Computed values

[HSE12] V4NiGa [Cmmm]: calculated band gap = 0.00 eV
[TM] Hf2Sn, slab cut parallel to the (001) plane, about 14 Å thick, with Nb for the outermost Hf: calculated band gap = 0.00 eV
[DFT (r2SCAN)] GeSeTe [P21/m], sheet, 1 layer: calculated band gap = 0.17 eV
[hybrid DFT (HSE06)] (001)-oriented Mo3IrPt2 surface [P2/m, monoclinic], 13.3 Å film: calculated band gap = 0.00 eV
[HSEsol] ZrRhAg2 [I4/mmm], (100) surface, 3.8 Å film: calculated band gap = 0.00 eV
[hybrid DFT (HSE06)] (11-20)-oriented BaCuSi surface [P-6m2, hexagonal], 6.2 Å film: calculated band gap = 0.00 eV
[hybrid DFT (HSE06)] (001)-oriented V2Rh3 surface [Immm, orthorhombic], 6.9 Å film: calculated band gap = 0.00 eV
[optB86b-vdW] (100)-oriented YMn2Si2 surface [I4/mmm, tetragonal], 3.8 Å film: calculated band gap = 0.00 eV
[DFT (r2SCAN)] ordered ZrRhSb0.5As0.5 [P-4m2, tetragonal]: calculated band gap = 1.22 eV
[hybrid DFT (HSE06)] (11-20)-oriented Ba2PI surface [R-3m, rhombohedral], 4.7 Å film: calculated band gap = 2.00 eV
[DFT (r2SCAN)] (0001)-oriented Ga3Bi surface [P6_3/mmc, hexagonal], 9.2 Å film: calculated band gap = 0.00 eV
[hybrid DFT (HSE06)] YSi2, slab cut parallel to the (110) plane, about 8 Å thick, with La for the outermost Y: calculated band gap = 0.00 eV
[r²SCAN+rVV10] (111)-oriented RhNi3 surface [Pm-3m, cubic], 6.2 Å film: calculated band gap = 0.00 eV
[DFT (r2SCAN)] ordered HgAl1.5Ga0.5Se2Te2 [C2, monoclinic]: calculated band gap = 1.17 eV
[DFT (r2SCAN)] Cu3VSe2S2 [Cmm2, orthorhombic]: calculated band gap = 1.04 eV
[DFT (PBEsol)] (010)-oriented MgLu2TiO6 surface [P2_1/c, monoclinic], 8.3 Å film: calculated band gap = 3.10 eV